Computed values

At the PBEsol level, Fe5Ge (space group P-3m1) (+1% biaxial strain in the (11-20) plane) shows a V/N of 11.3 A^3/atom.